Crystal & Space group & System & Method & Tensile surface stress τ averaged over in-plane directions [N/m] \\
\hline
Ge₃SbSe₆ & P2₁/m, No. 11 & (102̄) facet, Se-terminated, with SbSe₂ beneath & r²SCAN+rVV10 & 0.0 \\